{"compound": "added sulfur atom in amorphous Ti35Al15N50", "system": "single model, transition state limiting the easiest long-range path, neighbours N (1.69 Å), Ti (2.28 Å), Ti (2.31 Å), Ti (2.40 Å), ZPE not included", "method": "r2SCAN", "remark": "not checked against measurements; a most stable site has a host atom moved to another place, and a lower one may have been missed; an unconverged hop may be higher; for H in metallic glasses such barriers are mostly above the measured ones; a learned potential made the glass", "activation barrier for diffusion [eV]": 4.85}
{"compound": "wurtzite GaN", "space_group": "P6_3mc, no. 186", "system": "arsenic substituting for nitrogen next to a nitrogen self-interstitial, total spin moment of 0 μB in the +1 charge state and 1 μB in the 0 charge state, with a metastable structure in the +1 charge state", "method": "HISS + one-dimensional multiphonon theory with HSE06 coupling", "remark": "the pair isn't bound at some charges; other routes probably dominate; such values missed their lab check badly, and real capture can be far faster", "hole trapping cross-section at 300 K, direct multiphonon mechanism, trap charge 0 before capture [cm²]": 6.5e-22}
{"compound": "α-cristobalite SiO2(101) terminated by 4.9 non-geminal single silanol groups per nm²", "system": "reaction O-SiH2Me* + O3 → O-SiHMe(OOOH)* (oxidant's insertion; following O-H* + SiH3Me → O-SiH2Me* + H2; the grafted Si is bonded to one O of the surface), slab model with a 1.63 nm² lateral cell", "method": "r²SCAN+rVV10", "remark": "not checked against measurements", "adsorption energy before reaction, E(adsorbed) − E(separated) [eV]": -0.38, "reaction energy relative to the separated reactants [eV]": -3.72, "energy change from the separated reactants to the product, at the best site located [eV]": -4.06}
{"compound": "ZnTe", "space_group": "F-43m, no. 216", "system": "arsenic substituting for zinc, defects of charge +1, ignoring scattering from mobile carriers", "method": "PBEsol (partly with r²SCAN force constants) + T-matrix and Boltzmann transport", "remark": "the same calculation in r2SCAN missed its lab check on dopants that give free carriers; the defect's scattering is probably a little low; from a small supercell, whose images affect the defect strongly", "concentration of defects at which the phonon thermal conductivity at 300 K falls by 10% [per cm³]": 3.1e+18, "concentration of defects at which the phonon thermal conductivity at 300 K falls by 50% [per cm³]": 5.7e+19}
{"compound": "amorphous In-Ga-Zn oxide (In:Ga:Zn = 2:1:3)", "system": "Zn atom (bonded to 3 O; to 4 O without the defect; 1.94 Å from the defect) at an O vacancy (charge 0; the missing O was bonded to 1 In and 3 Zn; nearest metals In at 1.4 Å, Zn at 1.9 Å, Zn at 2.0 Å, Zn at 2.2 Å and Zn at 3.2 Å)", "method": "HSE06 on r²SCAN geometries", "remark": "such values missed their lab check; a learned potential made the glass", "nuclear quadrupole coupling constant C_Q of ⁶⁷Zn [MHz]": -16.0}
{"compound": "amorphous gallium-zinc oxide (1:1 Ga:Zn)", "system": "O atom (bonded to 2 Ga and 2 Zn; 2.97 Å from the defect) at interstitial H (charge -1; as a hydroxyl; nearest metals Zn at 2.4 Å, Zn at 2.5 Å, Ga at 2.6 Å, Ga at 2.7 Å and Zn at 2.7 Å)", "method": "r2SCAN", "remark": "such values missed their lab check; a learned potential made the glass; metals trap two of the electrons; includes a lasting rearrangement of the glass", "¹⁷O quadrupole coupling C_Q (eQV_zz/h) [MHz]": 2.66, "η_Q": 0.87}
{"compound": "amorphous In-Ga-Zn oxide (In:Ga:Zn = 2:3:1)", "system": "Ga atom (bonded to 4 O at 1.82 to 1.89 Å), defect-free, quenched sample 3", "method": "r2SCAN", "remark": "such values missed their lab check; a learned potential made the glass", "C_Q (e²qQ/h) of ⁷¹Ga [MHz]": 16.5, "η_Q": 0.88}
{"compound": "Pt diffusion along the coincidence interface of Cu(111) with Si-terminated 3C-SiC(111)", "system": "matched at 13:9 surface cells, rotated by 13.9°, SiC strained by -1.4% and -1.4%", "method": "PBEsol", "remark": "the same calculation in r2SCAN missed its lab check; an idealized interface", "segregation energy relative to the most stable site in bulk Cu (negative = favourable) [eV]": -0.43}
{"compound": "luzonite Ga3AlAs4", "system": "tungsten interstitial defect, ordered alloy", "method": "DD-RSH-CAM", "remark": "a lower state may be missing; spin-orbit coupling matters here, and is left out; less sure for a partly filled d or f shell; a charge may not be stable; this method missed its lab check", "(3+/2+) CTL above the VBM [eV]": 0.07, "(3+/2+) CTL below the CBM [eV]": 1.83}
{"compound": "amorphous Si2N2O with 1.7 NH2, 3.4 OH and 3.4 NH per nm²", "system": "Hf atom (bonded to 4 O, and to O of the surface) of intact adsorbed Hf(OMe)4, coverage 0.85 per nm²", "method": "HSE06 ΔSCF on r²SCAN+rVV10 geometries", "remark": "not checked against measurements; one small patch, and a learned potential made the glass; the surface is metastable, as it has a lower form; less sure for a transition metal in a compound", "Hf 4f7/2 core-level shift relative to Hf bonded to 4 O in gas-phase Hf(OMe)4 [eV]": -0.27}
{"compound": "c-Si", "system": "beryllium interstitial defect, charge +1, spin 1/2, about D3d symmetry, nucleus: Si with 4 Si at 2.35 to 2.37 Å, 4.47 Å from the atom with the most spin, mean of 6 alike", "method": "r²SCAN on HSE06 geometries", "integrated spin magnetization in the atom's Voronoi volume [electrons]": 0.005}
{"compound": "the reaction Ru(PhEt)(chd)* → Ru(cyclo[CH2CHCHCHCHCH])(PhEt)* + H* on Ru(10-15) precovered with 5.9 O per nm²", "system": "1.69 nm² cell, PhEt: ethylbenzene, chd: 1,3-cyclohexadiene", "method": "rev-vdW-DF2", "remark": "this method missed its lab check on clean surfaces' barriers; a bond is so stretched that an adsorbate may be little more than its pieces; the layer rearranges into a higher form than its reference, and a lower one may exist; the search may have missed a lower arrangement of the layer", "barrier height from the adsorbed reactant to the transition state [eV]": 0.13}
{"compound": "sixfold-coordinated site on the α-AlF3 (01-12) surface", "system": "ligand transfer F* + NbCl5 → Cl* + NbFCl4, which hands Cl to a top Al atom (originally bonded to 6 F), periodic surface cell, 1.92 nm² in area", "method": "ωB97M-V//r²SCAN+rVV10", "remark": "r2SCAN+rVV10 missed its lab check on barriers; a higher saddle may lie on the way; a lower path may exist; a more strongly bound state lies off this path", "overall barrier including desorption (largest rise from any state to a later one) [eV]": 1.85}
{"compound": "MoP", "space_group": "P-6m2, no. 187", "system": "unsupported (0001) film with a thickness of 3.02 nm, made, thickness 19 atomic layers, two Mo-terminated surfaces, plus an ordered top-side N adlayer, areal density 5.5 at./nm², T = 300 K, I ∥ [1-100]", "method": "r2SCAN", "remark": "not checked against measurements", "Sharvin conductance per width G_Sh/W at a Fermi-level offset of -0.2 eV [G₀/nm]": 19.3, "Sharvin conductance per width G_Sh/W at a Fermi-level offset of -0.1 eV [G₀/nm]": 20.2, "Sharvin conductance per width G_Sh/W at a Fermi-level offset of +0.1 eV [G₀/nm]": 18.8, "Sharvin conductance per width G_Sh/W at a Fermi-level offset of +0.2 eV [G₀/nm]": 18.1}
{"compound": "C_i near SiO2/4H-SiC on the polar (0001) and (0001̄) faces (model 3)", "system": "4H-SiC(000-1)/a-SiO2, C face, interface 2, 5.0 Å into a-SiO2, with 1 O + 1 Si nearest neighbours in charge state +2 and 1 O + 2 Si in charge state -2", "method": "HISS", "remark": "one site in one model; includes a wider rearrangement of the stack; the same calculation in HSE06 missed its lab check", "effective correlation energy U_eff at charge state 0 [eV]": 3.61}
{"compound": "2H-AlN", "system": "boron substituting for aluminum next to germanium substituting for aluminum, charge 0, spin 1/2, about C1 symmetry, nucleus: B with 4 N at 1.58 to 1.69 Å, part of the defect, 3.14 Å from the atom with the most spin", "method": "HSE06", "remark": "this charge is never the stable one; in a test radical the isotropic part was over 25% off the all-electron value", "boron-11 hyperfine tensor eigenvalue closest to zero [MHz]": 21.0, "boron-11 HFC principal value (second largest in magnitude) [MHz]": 21.5, "boron-11 HFC principal value (largest in magnitude) [MHz]": 29.5, "core-polarization correction to the ¹¹B Fermi-contact hyperfine coupling [MHz]": -1.18}